| formula | case | theory | remark | result |
|---|---|---|---|---|
| SiH3SiHSiH3 adsorbed on Si-terminated CoSi2(111) precovered with 3.4 (EtCp) per nm² | 1.49 nm² cell | r2SCAN+rVV10//rev-vdW-DF2 | the same calculation in rev-vdW-DF2 missed its lab check on clean surfaces; an adsorbate has partly split; the layer has a lower arrangement that the search missed | formation energy relative to SiH4(g) and H2(g) 0.42 eV |
| SiCH3 adsorbed on Si-terminated IrSi(011) (b < a < c) precovered with 12.7 Si nm⁻² | surface cell area 1.57 nm² | r2SCAN+rVV10//rev-vdW-DF2 | the same calculation in rev-vdW-DF2 missed its lab check on clean surfaces; the surface itself rearranges | formation energy (gas-phase references: CH4, SiH4, H2) -0.59 eV; shift in adsorption energy vs. the clean surface (positive if weaker) 0.36 eV |
| C substituting for Si near the interface of nitrided SiO2 with 4H-SiC(11-20) | 6.8 Å into the 4H-SiC from interface 1, at a site bonded to 4 C, Fermi level at the VBM of 4H-SiC, against graphite and Si | HISS | one site in one model; not checked against measurements | E_f (q = 0) 4.09 eV |
| V_O defect in the interface region of HfO2 on GaAs(110) | 3.2 Å into the amorphous HfO2 from interface 1, the upper (110) face of GaAs against HfO2, at a site bonded to 4 Hf, Fermi level at the VBM of GaAs, against O2 molecules | r²SCAN | one site in one model; a lower structure may be missing; not checked against measurements | E_f (q = +2) 6.19 eV |